{"compound": "RuCuGa2", "space_group": "P4/mmm", "system": "(110) surface, 8.8 Å thick", "method": "PBEsol", "work function [eV]": 4.8}
{"compound": "Na2AgBi3ZrS8", "space_group": "C2/m", "method": "r2SCAN", "direction-averaged hole mass mh (harmonic mean) [m0]": 0.340, "mixing energy relative to Ag3Bi3ZrS8 and Na3Bi3ZrS8 in the R-3m structure [meV/atom]": 3.623}
{"compound": "SrMg2PtGe", "space_group": "I4mm", "system": "(100) surface, 6.6 Å thick", "method": "r2SCAN", "surface energy per unit area [J m-2]": 1.1}
{"compound": "wurtzite CdSe", "space_group": "P63mc", "system": "Re substituting for Cd, 1 in 18", "method": "LDA", "remark": "doubtful: it includes the strain energy of another functional's geometry", "ΔE_sub [eV]": 4.4}